DFT results

Within r2SCAN, HfPd$_{6}$Zn (P4/mmm) ((001)-plane biaxial strain: +1.5%, cell clamped out of plane) is found to have an average nearest-neighbor distance of 2.788 angstrom, a smallest first-neighbour distance of hafnium of 2.814 angstrom and a distance from Hf to its farthest first-shell neighbor of 2.831 angstrom.

Within PBEsol, NiPt2Zn (P4/mmm) (on the lattice of NiCu2Zn) is found to have an average nearest-neighbor distance of 2.505 angstrom and a ⟨d$_{NN}$⟩ (Pt site, 12-fold coordination) of 2.529 angstrom.

BaAg2Si2 (I4/mmm) (+2% biaxial strain in the (110) plane, other dimensions held) was studied in r2SCAN, where its average nearest-neighbor distance equals 2.739 angstrom, its smallest first-neighbour distance of silicon equals 2.391 angstrom and its distance from Si to its farthest first-shell neighbor equals 2.733 angstrom.

Within r2SCAN, Ta$_{3}$AlC (Cmcm) (at the lattice parameters of Ta$_{3}$GaC) is found to have an average nearest-neighbor distance of 2.275 angstrom and a ⟨d$_{NN}$⟩ (Al site, 8-fold coordination) of 2.701 angstrom.

Within r2SCAN, Hf2C (P-31m) (on the lattice of Ta2C) is found to have an average nearest-neighbor distance of 2.179 angstrom and a ⟨d$_{NN}$⟩ (Hf site, 3-fold coordination) of 2.179 angstrom.

Within r2SCAN, ordered In$_{0.5}$Ga$_{0.5}$Sb (P-4m2) ([110], [001] shear strain component = +5.4%) is found to have an average nearest-neighbor distance of 2.714 angstrom, a smallest first-neighbour distance of antimony of 2.666 angstrom and a distance from Sb to its farthest first-shell neighbor of 2.832 angstrom.

Within r2SCAN, Hg8S3SeTe4 (P3m1) (on the lattice of Cd8S3SeTe4) is found to have an average nearest-neighbor distance of 2.643 angstrom and a ⟨d$_{NN}$⟩ (Hg site, 4-fold coordination) of 2.712 angstrom.

In3AlNSb3 (Amm2) (+3% shear strain between [010] and [001]) was studied in r2SCAN, where its average nearest-neighbor distance equals 2.426 angstrom, its smallest first-neighbour distance of indium equals 2.214 angstrom and its distance from In to its farthest first-shell neighbor equals 2.391 angstrom.

Within r2SCAN, Sr$_{4}$SbTe$_{2}$Cl (I4/mmm) ((100)-plane biaxial strain: +2.4%, cell clamped out of plane) is found to have an average nearest-neighbor distance of 3.284 angstrom, a smallest first-neighbour distance of strontium of 3.254 angstrom and a distance from Sr to its farthest first-shell neighbor of 3.591 angstrom.

In3AsS2Se4 (Cm) (on the lattice of Sb3AsS2Se4) was studied in r²SCAN+D3(BJ), where its average nearest-neighbor distance equals 2.600 angstrom and its ⟨d$_{NN}$⟩ (In site, 6-fold coordination) equals 2.755 angstrom.

Within r2SCAN, ScHfCu$_{4}$ (P4/mmm) (at the lattice parameters of ScHfAu$_{4}$) is found to have an average nearest-neighbor distance of 2.836 angstrom and a ⟨d$_{NN}$⟩ (Cu site, 10-fold coordination) of 2.899 angstrom.

Within PBEsol, RuSi (Pnma) (at the lattice parameters of PtSi) is found to have an average nearest-neighbor distance of 2.462 angstrom and a ⟨d$_{NN}$⟩ (Ru site, 10-fold coordination) of 2.667 angstrom.

Within r2SCAN, ordered In$_{0.2}$Ga$_{0.8}$P$_{0.6}$Sb$_{0.4}$ (R3m) (at the lattice parameters of InGa$_{4}$As$_{3}$Sb$_{2}$) is found to have an average nearest-neighbor distance of 2.514 angstrom and a ⟨d$_{NN}$⟩ (P site, 4-fold coordination) of 2.533 angstrom.

Ta$_{2}$VC$_{3}$ (P4/nmm) (at the lattice parameters of Ta$_{2}$NbC$_{3}$) was studied in r2SCAN, where its average nearest-neighbor distance equals 2.144 angstrom and its ⟨d$_{NN}$⟩ (V site, 6-fold coordination) equals 2.205 angstrom.

Within r2SCAN, Hg4S2SeTe (Amm2) (on the lattice of Cd4S2SeTe) is found to have an average nearest-neighbor distance of 2.606 angstrom and a ⟨d$_{NN}$⟩ (Hg site, 4-fold coordination) of 2.649 angstrom.

Within r2SCAN, TiGe$_{3}$C$_{4}$ (R3m) (at the lattice parameters of TiSi$_{3}$C$_{4}$) is found to have an average nearest-neighbor distance of 1.917 angstrom and a ⟨d$_{NN}$⟩ (Ge site, 4-fold coordination) of 1.915 angstrom.

Y$_{2}$Au$_{2}$Sn (Immm) (at the lattice parameters of Y$_{2}$Pt$_{2}$Sn) was studied in r2SCAN, where its average nearest-neighbor distance equals 2.781 angstrom and its ⟨d$_{NN}$⟩ (Au site, 10-fold coordination) equals 2.967 angstrom.

Within r2SCAN, Cs2ZnF5 (P4/mmm) (+2% biaxial strain in the (001) plane, other dimensions held) is found to have an average nearest-neighbor distance of 2.229 angstrom, a smallest first-neighbour distance of cesium of 3.134 angstrom and a distance from Cs to its farthest first-shell neighbor of 3.278 angstrom.

Pb2AlTaO6 (Fm-3m) (on the lattice of Ba2AlTaO6) was studied in HSE06, where its average nearest-neighbor distance equals 2.143 angstrom and its ⟨d$_{NN}$⟩ (Pb site, 12-fold coordination) equals 2.813 angstrom.

Within r2SCAN, ZrNbN$_{2}$ (P-6) (at the lattice parameters of ZrWN$_{2}$) is found to have an average nearest-neighbor distance of 2.111 angstrom and an average distance from the Nb site to the atoms in its nearest-neighbour shell of 2.128 angstrom.

Within PBEsol, Hf$_{2}$Co (P-3m1) (at the lattice parameters of Hf$_{2}$Ru) is found to have an average nearest-neighbor distance of 2.686 angstrom and a ⟨d$_{NN}$⟩ (Co site, 14-fold coordination) of 3.112 angstrom.

Au4CuIn (P3m1) was studied in PBEsol (remark: doubtful), where its average nearest-neighbor distance equals 2.774 angstrom, its lattice parameter c equals 13.52 angstrom and its ⟨d$_{NN}$⟩ (Au site, 12-fold coordination) equals 2.904 angstrom.

Sr2SnI6 (C2/m) (+3% biaxial strain in the (001) plane, other dimensions held) was studied in r²SCAN+D3(BJ), where its average nearest-neighbor distance equals 3.257 angstrom, its smallest first-neighbour distance of iodine equals 3.210 angstrom and its distance from I to its farthest first-shell neighbor equals 3.317 angstrom.

PbCd$_{3}$S$_{2}$Te$_{2}$ (P3m1) (at the lattice parameters of HgCd$_{3}$S$_{2}$Te$_{2}$) was studied in r2SCAN, where its average nearest-neighbor distance equals 2.651 angstrom and its ⟨d$_{NN}$⟩ (Pb site, 4-fold coordination) equals 2.983 angstrom.